DFT-PBEsol run on ScZn2As2 [P-3m1] finished: mean density of states in a window of roughly ±0.4 eV centred on EF = 0.410 states/eV per atom
HSE03 run on PtBaGe3 [I4mm], point defect Pd_{Pt}, 1 out of 5 finished: mean density of states in a window of roughly ±0.4 eV centred on EF = 0.302 states/eV per atom
MS0 run on Sr2MgPd4Si3 [P-4m2], neutral Mg-on-Si antisite (5-fold site), 40-atom cell finished: mean density of states in a window of roughly ±0.4 eV centred on EF = 0.473 states/eV per atom
DFT-HSE06 run on InPd3 [Pmmn] finished: mean density of states in a window of roughly ±0.4 eV centred on EF = 0.285 states/eV per atom
DFT-PBEsol run on Zr2Hf3C2N3 [R3m], point defect Ta_{Zr} (next to 6 N), 16.7% Ta-doped finished: mean density of states in a window of roughly ±0.4 eV centred on EF = 0.246 states/eV per atom
DFT-HSE06 run on RhCoZnGa [F-43m], neutral Ga vacancy, 32-atom cell (remark: doubtful) finished: mean density of states in a window of roughly ±0.4 eV centred on EF = 0.364 states/eV per atom
DFT (LDA) run on AgCa5 [C2/m], point defect Va_{Ca}⁰ (10-fold site), 36-atom supercell finished: mean density of states in a window of roughly ±0.4 eV centred on EF = 1.111 states/eV per atom
r²SCAN+D3(BJ) run on BaBi4O6Cl2 [I4/mmm] finished: mean density of states in a window of roughly ±0.4 eV centred on EF = 0.115 states/eV per atom
DFT (LDA) run on Au2SeSO8 [P-4] (remark: doubtful: the average over energy may be far from the value at the Fermi level itself, and can even change the other way) finished: mean density of states in a window of roughly ±0.4 eV centred on EF = 0.436 states/eV per atom
vdW-DF3-opt1 run on Bi2Sr4Sb [I-42d] finished: mean density of states in a window of roughly ±0.4 eV centred on EF = 0.759 states/eV per atom
DFT-HSE06 run on V2ZnO4 [I41/amd], point defect Co_{Zn}, 1 out of 4 (remark: not the ground state; doubtful: the cells may be in different spin or electronic states, so their differences needn't come from the stated change) finished: mean density of states in a window of roughly ±0.4 eV centred on EF = 0.000 states/eV per atom
DFT-PBEsol run on TiNiGe [P4/nmm], neutral Ti-on-Ni antisite, 24-atom cell finished: mean density of states in a window of roughly ±0.4 eV centred on EF = 0.646 states/eV per atom
DFT-PBEsol run on Ga4AgSr2Ge3 [C222], point defect Al_{Ge} (4-fold site), 1 out of 9 finished: mean density of states in a window of roughly ±0.4 eV centred on EF = 0.305 states/eV per atom
DFT-PBEsol run on Ru9WTa2 [P4/mmm], point defect Va_{Ta}⁰, 48-atom supercell finished: mean density of states in a window of roughly ±0.4 eV centred on EF = 1.093 states/eV per atom
DFT-PBEsol run on Ir3Si [I4/mcm], point defect Ga_{Ir} (13-fold site), 1 out of 24 finished: mean density of states in a window of roughly ±0.4 eV centred on EF = 0.541 states/eV per atom
HSEsol run on Y4C5 [Pbam] finished: mean density of states in a window of roughly ±0.4 eV centred on EF = 0.271 states/eV per atom
DFT-r2SCAN run on TaMo2VS8 [Pmm2], point defect Cr_{Mo} (site 2 of 2), 1 out of 4 (remark: doubtful: the cells may be in different spin or electronic states, so their differences needn't come from the stated change) finished: mean density of states in a window of roughly ±0.4 eV centred on EF = 0.358 states/eV per atom
revTPSS run on NiAs-type aluminum arsenide, point defect S_{As}, 16.7% S-doped finished: mean density of states in a window of roughly ±0.4 eV centred on EF = 0.162 states/eV per atom
DFT-PBEsol run on Al2W3Zr3C4 [P3m1], point defect Va_{Al}⁰ (next to 6 Al, 3 W and 3 Zr), 48-atom supercell finished: mean density of states in a window of roughly ±0.4 eV centred on EF = 0.497 states/eV per atom
DFT-HSE06 run on Pd4La2As3Te [P-4m2] finished: mean density of states in a window of roughly ±0.4 eV centred on EF = 0.378 states/eV per atom
WC run on Ag2Pd5La [C2/m] finished: mean density of states in a window of roughly ±0.4 eV centred on EF = 0.349 states/eV per atom
DFT-PBEsol run on InAgNi2 [P-6m2], point defect Cu_{Ag} (site 2 of 3), 1 out of 9 finished: mean density of states in a window of roughly ±0.4 eV centred on EF = 0.959 states/eV per atom
DFT-HSE06 run on Pt3RuSr2Ge4 [P-4m2] finished: mean density of states in a window of roughly ±0.4 eV centred on EF = 0.322 states/eV per atom
DFT-HSE06 run on NiHf4Si [I422], point defect Au_{Ni}, 1 out of 4 (remark: doubtful: the average over energy may be far from the value at the Fermi level itself, and can even change the other way) finished: mean density of states in a window of roughly ±0.4 eV centred on EF = 0.774 states/eV per atom